Calculated properties

r2SCAN+rVV10 gives C30H18N4 (P-1, #2) an energy offset between the first and second valence bands of 0.57 eV.
r2SCAN+rVV10 gives C16H14F3N5O (P21, #4) an energy offset between the first and second valence bands of 0.00 eV.
r2SCAN+rVV10 predicts that CH8AsN3O4 (P21/c, #14) has an energy offset between the first and second valence bands of 0.00 eV.
DFT-r2SCAN gives Mg2TaPd3Sb3 (Cc, #9) an energy offset between the first and second valence bands of 0.04 eV.
DFT-r2SCAN predicts that Sr2ZrTiO6 (Fm-3m) has an energy offset between the first and second valence bands of 0.00 eV.
DFT-r2SCAN gives CsLiGa2H8 (R-3, #148) an energy offset between the first and second valence bands of 0.03 eV.
DFT-r2SCAN gives YCo(CN)6 (P63/mmc) an energy offset between the first and second valence bands of 0.00 eV.
DFT-r2SCAN gives CuScS2 (P3m1, #156) an energy offset between the first and second valence bands of 0.00 eV.